Computed values

According to r2SCAN+rVV10, glassy TiO2-doped HfO2 (20 mol% TiO2) (remark: a learned potential made the glass) has a density of 8.432 g/cm³, a Young's modulus of 138.586 GPa, a mean coordination of the cations of 6.222, a mean bond length of 2.072 Å and a formation energy of -3.638 eV/atom.

At the r2SCAN with HSE06's shift level, glassy Al2O3-Ta2O5-HfO2 (molar ratio 57.9:17.5:24.6) (remark: a learned potential made the glass) shows a calculated Tauc gap of 5.067 eV and a refractive index at 633 nm of 1.876.

According to r2SCAN+rVV10, glassy In2O3-ZnO-Al2O3 (molar ratio 71.2:19.8:9) (remark: a learned potential made the glass) has a Cahill-Pohl minimum thermal conductivity at 300 K of 0.91 W/(m K), a Cahill-Pohl minimum thermal conductivity at high temperature of 1.0 W/(m K), a longitudinal speed of sound of 5.00 km/s and a transverse speed of sound of 2.48 km/s.

At the r2SCAN with HSE06's shift level, glassy HfO2-Al2O3-SrO (molar ratio 76.5:17.6:5.9) (remark: a learned potential made the glass) shows a calculated Tauc gap of 5.641 eV and a refractive index at 633 nm of 1.964.

At the r²SCAN level, melt-quenched amorphous Fe45Co28B15Ta12 (remark: a learned potential made the glass) shows a density of 9.54 g/cm³.

According to r²SCAN, glassy ZrO2-Y2O3-La2O3-HfO2 (molar ratio 61:18.2:11.7:9.1) (remark: a learned potential made the glass) has a static dielectric constant of 21.519.

According to r2SCAN+rVV10, amorphous Sn40In28Al25Ga7 oxide (remark: a learned potential made the glass; this method failed its lab check; its conductivities tend to be low) has a Allen-Feldman thermal conductivity at 300 K of 0.809 W/(m K) and a thermal diffusivity at 300 K of 0.324 mm²/s.

According to r2SCAN+rVV10, glassy TiO2-Al2O3-HfO2 (molar ratio 47.9:22.7:29.4) (remark: a learned potential made the glass; this method failed its lab check; its conductivities tend to be low) has a Allen-Feldman thermal conductivity (600 K) of 1.23 W/(m K).